trigonal Co₂AlSi₂(0001) on orthorhombic Pt₃Ge₂(100) / r²SCAN+rVV10 / work of separation per unit area: 3.42 J m-2 / shortest interatomic distance across the interface: 2.35 Å / contact potential difference Φ(Co₂AlSi₂) − Φ(Pt₃Ge₂): 0.04 eV
Pnma ZrGe(001) on P21/m Bi2In4S9(101) / r²SCAN+rVV10 / shortest interatomic distance across the interface: 2.25 Å / interfacial dipole shift: 0.16 eV
Si(001)–CaSi interface, with segregated Sb / r²SCAN with HSE06 band edges (remark: this method failed its lab check) / barrier height ΦBn: 0.31 eV / barrier height ΦBp: 0.81 eV
TiS₂/1L-SnO junction / r²SCAN+rVV10 with HSE06 band edges (remark: this method failed a lab check: a barrier's change between two contacts, against spectra) / barrier height ΦBn: 3.221 eV / barrier height ΦBp: 0.768 eV
cubic Laves phase NdPt₂(100) on fcc Ni(100) / r²SCAN+rVV10 / work of separation per unit area: 3.53 J m-2 / shortest interatomic distance across the interface: 2.48 Å / contact potential difference Φ(NdPt₂) − Φ(Ni): -0.78 eV
Fm-3m Th(110) on Pna21 MgSiN2(010) / r²SCAN+rVV10 / shortest interatomic distance across the interface: 2.19 Å / interfacial dipole shift: -0.23 eV
hexagonal Co(0001) on cubic SrF₂(111) / r²SCAN+rVV10 / shortest interatomic distance across the interface: 2.09 Å / interfacial dipole shift: 1.97 eV
Pm-3m NdZn(100) on Pnma CuSbS2(001) / r²SCAN+rVV10 with HSE06 band edges (remark: this method failed a lab check: a barrier's change between two metals on one substrate; 4f levels left out) / barrier height ΦBn: 0.57 eV / barrier height ΦBp: 1.07 eV
hexagonal CaTa₄O₁₁(112̄0) on tetragonal Ga₂AsP(100) [zincblende (110)] / r²SCAN+rVV10 / work of separation per unit area: 0.82 J m-2 / shortest interatomic distance across the interface: 1.93 Å / interfacial dipole shift: -0.64 eV
R-3m Sr3V2O8(0001) on P63/mmc WSe2(0001) / r²SCAN+rVV10 / work of separation per unit area: 0.38 J m-2 / shortest interatomic distance across the interface: 3.32 Å / interfacial dipole shift: -0.45 eV
Sc-terminated aluminium diboride-structured ScB₂(112̄1) covered by NiAl(110) / r²SCAN+rVV10 / interface separation energy: 2.14 J m-2 / Wad (capped at 2γ_metal): 2.14 J m-2 / contact angle θ: 86 ° / metal–substrate distance: 1.70 Å
tetragonal MgF₂(101) on orthorhombic BaCO₃(100) / r²SCAN+rVV10 / work of separation per unit area: 0.83 J m-2 / shortest interatomic distance across the interface: 2.04 Å / interfacial dipole shift: 1.17 eV